{"compound": "rhombohedral SrNb3C6", "space_group": "R3m, #160", "system": "on the lattice of SrNb3O6", "method": "PBE", "average nearest-neighbor distance [angstrom]": 1.731, "mean bond length between the C site and its 3 nearest neighbours [angstrom]": 1.934}
{"compound": "tetragonal MnFeNi", "space_group": "I4mm, #107", "system": "-1.5% biaxial strain in the (001) plane", "method": "PBEsol", "remark": "doubtful: the cells may be in different spin or electronic states, so their differences needn't come from the stated change", "total magnetic moment per atom [μB/atom]": 0.21}
{"compound": "zinc-blende CdSe", "space_group": "F-43m", "system": "+1.5% biaxial strain in the (111) plane, other dimensions held", "method": "PBEsol", "lowest zone-center optical phonon frequency (negative if imaginary) [1/cm]": 158.8}
{"compound": "cubic ordered RbBr0.75Cl0.25", "space_group": "Pm-3m, #221", "method": "PET-OMAD-S (machine-learned potential)", "formation energy per atom [eV per atom]": -1.87}
{"compound": "orthorhombic In3P2As", "space_group": "Pmm2, #25", "system": "-1% biaxial strain in the (001) plane", "method": "PBE0", "calculated Eg [eV]": 1.67}
{"compound": "orthorhombic ordered Zr0.75Hf0.25O2", "space_group": "Amm2, #38", "method": "r2SCAN", "atomic volume [Å3/atom]": 11.2}
{"compound": "GeSi3", "space_group": "P-4m2", "method": "HSE06", "calculated Eg [eV]": 0.94}
{"compound": "tetragonal Sr2TiSnO6", "space_group": "I4/m, #87", "system": "+2% uniaxial strain along [110]", "method": "SevenNet-0 (machine-learned potential)", "atomic volume [Å3/atom]": 13.1}
{"compound": "trigonal Ga2InN3", "space_group": "P-3m1, #164", "method": "PBE", "remark": "doubtful: the gap is so narrow that the bands may be inverted", "harmonic mean of the directional hole effective masses [mₑ]": 0.671}
{"compound": "Cr9FeSi6", "space_group": "I4/m", "method": "PBE", "atomic volume [Å3/atom]": 12.1}
{"compound": "Sn2CSi", "space_group": "R3m", "system": "-1% biaxial strain in the (0001) plane", "method": "PBE", "atomic volume [Å3/atom]": 21.5}
{"compound": "orthorhombic ordered AlSe0.5S0.5", "space_group": "Pmn21, #31", "system": "+1.6% uniaxial strain along [100], other dimensions held", "method": "HSE06@PBE", "calculated smallest direct gap [eV]": 2.421}
{"compound": "Mn3OsSi3", "space_group": "Pnma", "method": "PBE", "length of lattice vector a [angstrom]": 10.67, "b lattice parameter [angstrom]": 3.622, "c [angstrom]": 9.839}
{"compound": "rhombohedral Ag4In7Sb", "space_group": "R3m, #160", "method": "PBE", "formation energy per atom [eV per atom]": -0.02}
{"compound": "PdSi", "space_group": "Pmmn", "method": "PBEsol", "calculated density [g/cm^3]": 7.997, "average nearest-neighbor distance [angstrom]": 2.462, "length of lattice vector a [angstrom]": 3.317, "b lattice parameter [angstrom]": 3.366, "c [angstrom]": 5.004, "mean bond length between the Pd site and its 10 nearest neighbours [angstrom]": 2.664, "experiment": "PdSi (MnP type, Pnma): density 7.693 g/cm³ (X-ray density)"}
{"compound": "B1 AlN", "system": "-0.8% biaxial strain in the (111) plane", "method": "MEAM (force field)", "lowest zone-center optical phonon frequency (negative if imaginary) [1/cm]": 464.5}
{"compound": "MnP-type NiGe", "method": "PBEsol", "formation energy per atom [eV per atom]": -0.38}
{"compound": "SnPt2SSe5", "system": "sheet, +0.5% uniaxial strain in its plane, at right angles to a shortest lattice vector", "method": "PBEsol", "calculated smallest direct gap [eV]": 1.284}
{"compound": "rhombohedral ordered Sc0.5In0.5N", "space_group": "R-3m, #166", "method": "PBE", "formation energy per atom [eV per atom]": -0.77}
{"compound": "orthorhombic NbMo", "space_group": "Cmmm, #65", "method": "LAK", "formation energy per atom [eV per atom]": -0.07}
{"compound": "rhombohedral PbSn", "space_group": "R-3m, #166", "method": "r2SCAN", "density of states within about 0.2 eV of the Fermi energy [states/eV per atom]": 0.501, "⟨vF⟩ [10⁵ m/s]": 13.61, "total energy with respect to the I-4m2 structure [meV atom⁻¹]": 8.32}
{"compound": "HfO2", "space_group": "Pca21", "method": "HSE06", "calculated Eg [eV]": 5.99, "experiment": "HfO2 (amorphous): band gap 5.7 eV (electron energy loss spectroscopy)"}
{"compound": "Cu2O", "space_group": "Pn-3m", "method": "PBEsol", "remark": "doubtful", "C11 [GPa]": 140.1, "C12 [GPa]": 125.2, "VRH Poisson's ratio": 0.479, "longitudinal wave velocity of the polycrystalline aggregate [km/s]": 4.686, "transverse sound velocity vt of the polycrystalline aggregate [km/s]": 0.950, "Debye temperature derived from elastic moduli [K]": 138.8, "experiment": "C11 121 GPa, C12 108.6 GPa (cuprite, 293 K), Poisson's ratio 0.455 (Cu2O type, Hill average from single-crystal elastic constants, ultrasonic pulse), longitudinal speed of sound 4.5 km/s (single crystal), Debye temperature 188 K"}
{"compound": "NiO", "system": "sheet", "method": "PBEsol", "total magnetic moment per atom [μB/atom]": 0.50}